First-principles data

[r²SCAN+rVV10] 2H graphite (carbon), 2D slab, 2-layer-thick film: cleavage energy = 0.41 J/m^2
[PBE+D3(BJ)] MoNbSSe3 (P3m1), neutral Nb vacancy, 24-atom supercell, referenced to the pure elements: E_f = 4.81 eV
[PET-OMat-S (machine-learned potential)] SnPb3Ca2Sb2 (P-4m2): elastic constant C44 = 15.62 GPa, highest zone-center phonon frequency of the computed cell = 146.2 cm-1
[GGA-PBEsol] dimanganese antimonide(100) surface (P4/nmm), thickness t = 7.7 Å (remark: not the ground state): E_vac − E_F = 4.32 eV
[LDA] MoTiS2Te2 (P3m1), substitutional In on the Ti site, 1 out of 4: electronic DOS in a window of about ±0.4 eV centered on the Fermi energy = 0.377 states/eV per atom
[GGA-PBE] WGeSi, (110)-oriented slab, ~12 Å thick, outermost Ge replaced by Pt: E_vac − E_F = 4.95 eV
[r²SCAN] HfO2 (P42/nmc), (100) surface, 7.1 Å film: E_vac − E_VBM = 6.13 eV
[WC] anatase titania(110) surface (I41/amd), thickness t = 4.0 Å: theoretical band gap E_g = 1.85 eV [observed: bulk TiO2 (anatase, I41/amd): band gap 3.2 eV (bulk value)]